DFT results

SevenNet-l3i5+D3(BJ) (machine-learned potential) run on ordered Cd0.5Zn0.5Se (P3m1) finished: bulk modulus B0 = 54 GPa
SevenNet-l3i5 (machine-learned potential) run on CoCu (R-3m) finished: elastic Debye temperature θD = 416.7 K
PBE run on Sn2AuCu5 (Amm2) (remark: doubtful: it includes the strain energy of another functional's geometry) finished: E_f = 0.0 eV per atom
GW (G0W0@LDA) run on lonsdaleite (C) (P63/mmc) finished: calculated band gap Eg = 4.8 eV; vs observed: C (diamond, Fd-3m): band gap = 5.47 eV (undoped)
PBEsol run on AlGaNAs (P3m1), -1% biaxial strain in the (0001) plane finished: cell length a = 3.525 Å, unit-cell edge length c = 6.020 Å, crystallographic density Dx = 4.758 g/cm3, mean nearest-neighbour distance = 2.053 Å, shortest Ga–neighbor distance in the first coordination shell = 2.104 Å, longest center-to-vertex distance in the Ga coordination polyhedron = 2.104 Å
PBEsol run on Pb3Sr2BaO9 (P-3m1) (remark: doubtful: it includes the strain energy of another functional's geometry) finished: E_f = -1.7 eV per atom
PBEsol run on InGa5N6 (Cm) finished: calculated minimum direct band gap = 1.057 eV
PBEsol run on AuNi3 (Imm2), +1.5% biaxial strain in the (010) plane finished: cell volume per atom = 12 Å³ per atom
HSE06 run on cubic magnesium silicide finished: calculated band gap Eg = 0.6 eV; vs observed: band gap = 0.77 eV (antifluorite, 0 K)
PBEsol run on Ge5SnN8 (Pm) finished: cell volume per atom = 13 Å³ per atom
PBEsol run on cadmium metastannate (CdSnO3) (R32), +3% biaxial strain in the (0001) plane finished: cell volume per atom = 13 Å³ per atom
GW (G0W0@PBE) run on Sr2ZrSnO6 (P4/mmm), at 9 GPa finished: calculated band gap Eg = 4.7 eV